crystal  space group  system  theory  result
Ba2Sr2Zn  I4/mmm, No. 139  ε_[100] = +2.25%, uniaxial  AM05  theoretical bandgap energy 0.00 eV
Zr6Pb2O  P-3m1, No. 164  -  PET-MAD-S 1.6 (machine-learned potential)  incompressibility 108 GPa